β-Si3N4, point defect Ge_N, charge q = +1, host site N (CN 3, d(N–Si) = 1.73 Å) | DFT-r2SCAN (remark: such values missed their lab check) | initial-state N 1s core-level binding energy shift relative to the pristine crystal for an atom 2.2 Å from the defect center: 2.39 eV | initial-state N 1s core-level binding-energy shift relative to the perfect crystal, averaged over 3 atoms 2.9 Å from the defect center: 0.48 eV | initial-state N 1s core-level binding-energy shift relative to the perfect crystal, averaged over 3 atoms 3.0 Å from the defect center: 0.33 eV | initial-state N 1s core-level binding energy shift relative to the pristine crystal for an atom 3.1 Å from the defect center: 1.05 eV | initial-state N 1s core-level binding energy shift relative to the pristine crystal for an atom 3.2 Å from the defect center: 0.58 eV
wurtzite GaN (P6_3mc), Mg_Ga–V_N pair, charge state 0 | DFT-r2SCAN (remark: such values missed their lab check) | initial-state N 1s core-level binding-energy shift relative to the perfect crystal, averaged over 3 atoms 2.5 Å from the defect center: -0.69 eV | initial-state N 1s core-level binding-energy shift relative to the perfect crystal, averaged over 5 atoms 3.3 Å from the defect center: 0.16 eV | initial-state N 1s core-level binding-energy shift relative to the perfect crystal (single atom 4.1 Å from the defect center, lower value of the 2 inequivalent sites at that distance): -0.04 eV | initial-state ΔE_B(N 1s) w.r.t. perfect crystal (one atom at r = 4.1 Å from defect center, higher-valued of 2 site types at this r): 0.16 eV
wurtzite AlN, point defect Al_i, charge state +3 | DFT-r2SCAN (remark: such values missed their lab check) | initial-state N 1s core-level binding energy shift relative to the pristine crystal for an atom 1.8 Å from the defect center: 1.65 eV | initial-state N 1s core-level binding-energy shift relative to the perfect crystal, averaged over 2 atoms 2.0 Å from the defect center: 2.38 eV | initial-state N 1s core-level binding-energy shift relative to the perfect crystal, averaged over 2 atoms 2.1 Å from the defect center: 2.45 eV | initial-state N 1s core-level binding energy shift relative to the pristine crystal for an atom 2.5 Å from the defect center: 1.98 eV | initial-state N 1s core-level binding energy shift relative to the pristine crystal for an atom 3.6 Å from the defect center: 1.23 eV | initial-state N 1s core-level binding energy shift relative to the pristine crystal for an atom 4.1 Å from the defect center: 2.36 eV
sinoite (Si2N2O), point defect H_i, charge state -1 | DFT-r2SCAN (remark: such values missed their lab check) | N 1s BE shift vs. the defect-free crystal in the initial-state approximation (single atom 3.5 Å from the defect centre, 3rd highest in value of 3 environments at this distance): -1.47 eV | nitrogen 1s initial-state chemical shift in binding energy, referenced to the perfect lattice, for the atom with the 2nd highest value among 3 distinct kinds lying 3.5 Å from the centre of the defect: -0.49 eV | initial-state N 1s BE shift vs. pristine bulk (one atom at 3.5 Å from the defect center, highest-valued of 3 distinct environments there): -0.43 eV | initial-state N 1s core-level binding energy shift relative to the pristine crystal for an atom 4.4 Å from the defect center: -0.83 eV